{"formula": "BaPtO3", "sg": "No. 186", "case": "at 600 K", "xc": "r²SCAN", "frequency ω at which the normalized cumulative κL reaches 50% [cm⁻¹]": 158, "frequency ω at which the normalized cumulative κL reaches 90% [cm⁻¹]": 306}
{"formula": "Ag5(PO4)Se", "sg": "No. 129", "case": "free holes", "xc": "HSE06 + SOC", "maximum power factor divided by relaxation time at 300 K [×10¹⁰ W/(m K² s)]": 16, "maximum power factor divided by relaxation time at 600 K [×10¹⁰ W/(m K² s)]": 48, "maximum power factor divided by relaxation time at 900 K [×10¹⁰ W/(m K² s)]": 73}
{"formula": "YMoB4", "sg": "No. 55", "xc": "r²SCAN", "largest ωLO among the polar modes [cm⁻¹]": 830}
{"formula": "CaMgGe2O6", "sg": "C2/c", "case": "electrons", "xc": "HSE06 + SOC", "thermoelectric power (TEP) at 900 K with doping of 1e+18 per cubic centimetre [μV K⁻¹]": -519, "thermoelectric power (TEP) at 900 K with doping of 1e+19 per cubic centimetre [μV K⁻¹]": -323, "thermoelectric power (TEP) at 900 K with doping of 1e+20 per cubic centimetre [μV K⁻¹]": -144}
{"formula": "ordered Ge0.5Si0.5S2", "sg": "No. 82", "case": "conduction electrons", "xc": "r²SCAN + SOC", "thermoelectric power (TEP) at 600 K with doping of 1e+18 per cubic centimetre [μV K⁻¹]": -598, "thermoelectric power (TEP) at 600 K with doping of 1e+19 per cubic centimetre [μV K⁻¹]": -400, "thermoelectric power (TEP) at 600 K with doping of 1e+20 per cubic centimetre [μV K⁻¹]": -211, "thermoelectric power (TEP) at 600 K with doping of 1e+21 per cubic centimetre [μV K⁻¹]": -80}
{"formula": "CuAl3Se5", "sg": "No. 1", "case": "conduction electrons", "xc": "HSE06 + SOC", "thermoelectric power (TEP) at 900 K with doping of 1e+18 per cubic centimetre [μV K⁻¹]": -553, "thermoelectric power (TEP) at 900 K with doping of 1e+19 per cubic centimetre [μV K⁻¹]": -363, "thermoelectric power (TEP) at 900 K with doping of 1e+20 per cubic centimetre [μV K⁻¹]": -208, "thermoelectric power (TEP) at 900 K with doping of 1e+21 per cubic centimetre [μV K⁻¹]": -77}
{"formula": "AgAuP3", "sg": "C2/m", "case": "electrons", "xc": "HSE06 + SOC", "thermoelectric power (TEP) at 300 K with doping of 1e+18 per cubic centimetre [μV K⁻¹]": -349, "thermoelectric power (TEP) at 300 K with doping of 1e+19 per cubic centimetre [μV K⁻¹]": -164, "thermoelectric power (TEP) at 300 K with doping of 1e+20 per cubic centimetre [μV K⁻¹]": -44}
{"formula": "BaAg2GeSe2S2", "sg": "C2", "xc": "r²SCAN + SOC", "remark": "The undoped crystal's own electrons and holes change the coefficient by 10 μV/K or more up to 10¹⁸ per cm³ at 900 K, and the second set's often at heavier doping and lower temperature too. Those values hang on the gap, and on giving electrons and holes the same relaxation time. r2SCAN usually makes a gap too narrow. HSE06 gives these bands a gap of 1.29 eV", "undoped electrical conductivity over relaxation time at 600 K [×10¹⁸ per Ω m s]": 0.0020, "undoped electrical conductivity over relaxation time at 900 K [×10¹⁸ per Ω m s]": 0.044}